Calculated properties

| Crystal | Functional | Remark | Migration barrier of the pair of substitutional Zn and a vacancy on Cu sites (along [1-10]) [eV] | Migration barrier of the pair of substitutional Zn and a vacancy on Cu sites (along [33-2]) [eV] | Migration barrier of the Zn interstitial or interstitialcy (along [1-10]) [eV] | Migration barrier of the Zn interstitial or interstitialcy (along [33-2]) [eV] |
|---|---|---|---|---|---|---|
| Zn diffusion along the Σ11 [1-10] symmetric tilt boundary with a (113) boundary plane in fcc Cu | r2SCAN | this method missed its lab check | 0.37 | 0.86 | 0.63 | 0.64 |